GaMg3Ca2 (R-3m), neutral Ga antisite on the Mg site, calculated in a cell of 24 atoms
functional: r²SCAN
average outward displacement of the defect's nearest neighbors: -0.044 Å
maximum host-atom displacement Δr_max: 0.092 Å

Ru3Ta (P63/mmc), neutral Ru-site vacancy, calculated in a cell of 24 atoms
functional: r²SCAN
average outward displacement of the defect's nearest neighbors: -0.026 Å
maximum host-atom displacement Δr_max: 0.134 Å

Pt12Mn3Hf (P4/mmm), neutral Pt-site vacancy (site 4 of 5), calculated in a cell of 32 atoms
functional: r²SCAN
average outward displacement of the defect's nearest neighbors: -0.032 Å
maximum host-atom displacement Δr_max: 0.071 Å

GaPtMg2O6 (R3), neutral Pt-site vacancy, calculated in a cell of 40 atoms
functional: r²SCAN
average outward displacement of the defect's nearest neighbors: 0.287 Å
maximum host-atom displacement Δr_max: 0.356 Å

Pt9Fe2Cr (P4/mmm), neutral Cr antisite on the Pt site (site 2 of 4), calculated in a cell of 48 atoms
functional: r²SCAN
remark: not the ground state
average outward displacement of the defect's nearest neighbors: -0.014 Å
maximum host-atom displacement Δr_max: 0.066 Å

Sr2SbBr (R-3m), neutral Sb-site vacancy, calculated in a cell of 28 atoms
functional: r²SCAN
average outward displacement of the defect's nearest neighbors: -0.020 Å
maximum host-atom displacement Δr_max: 0.057 Å

CdI2-type HfTe2, neutral Hf-site vacancy, calculated in a cell of 27 atoms
functional: r2SCAN+D3(BJ)
average outward displacement of the defect's nearest neighbors: 0.005 Å
maximum host-atom displacement Δr_max: 0.054 Å

CuBa2GeSi2 (Fmmm), neutral Cu antisite on the Si site, calculated in a cell of 24 atoms
functional: r²SCAN
average outward displacement of the defect's nearest neighbors: 0.071 Å
maximum host-atom displacement Δr_max: 0.136 Å

VSr3N3 (Cmcm), neutral Sr-site vacancy (site 2 of 2), calculated in a cell of 28 atoms
functional: r²SCAN
average outward displacement of the defect's nearest neighbors: 0.192 Å
maximum host-atom displacement Δr_max: 0.322 Å

Zn5HgCd2S8 (P1), neutral Zn-site vacancy (site 4 of 5), calculated in a cell of 32 atoms
functional: r²SCAN
average outward displacement of the defect's nearest neighbors: 0.027 Å
maximum host-atom displacement Δr_max: 0.135 Å

BiPd9Nb2 (P4/mmm), neutral Pd antisite on the Nb site, calculated in a cell of 24 atoms
functional: r²SCAN
average outward displacement of the defect's nearest neighbors: 0.022 Å
maximum host-atom displacement Δr_max: 0.230 Å

Mo13Ti3 (Amm2), neutral Mo antisite on the Ti site (next to 11 Mo and 3 Ti), calculated in a cell of 32 atoms
functional: r²SCAN
remark: doubtful: the result may have an error that comes from the set-up or the analysis
average outward displacement of the defect's nearest neighbors: -0.005 Å

ordered MoSe0.75Te1.25 (Pm), neutral Te-site vacancy (site 5 of 5), calculated in a cell of 24 atoms
functional: r2SCAN+rVV10
average outward displacement of the defect's nearest neighbors: -0.079 Å
maximum host-atom displacement Δr_max: 0.152 Å

Pb6S5Se (Pmmm), neutral Se antisite on the S site (site 1 of 3), calculated in a cell of 24 atoms
functional: r²SCAN
average outward displacement of the defect's nearest neighbors: 0.050 Å
maximum host-atom displacement Δr_max: 0.051 Å

GaTiSr2O6 (Fm-3m), neutral Sr-site vacancy, calculated in a cell of 30 atoms
functional: r²SCAN
average outward displacement of the defect's nearest neighbors: 0.052 Å
maximum host-atom displacement Δr_max: 0.100 Å

BaCaZnS3 (Cmcm), neutral Zn vacancy, 36-atom cell
functional: r²SCAN
average outward displacement of the defect's nearest neighbors: 0.038 Å
maximum host-atom displacement Δr_max: 0.144 Å